{"compound": "FeSeS(101) surface", "space_group": "Pmn21", "system": "S-terminated, with Fe beneath, from the bulk band edges", "method": "HSE06 hybrid DFT", "IP [eV]": 5.59}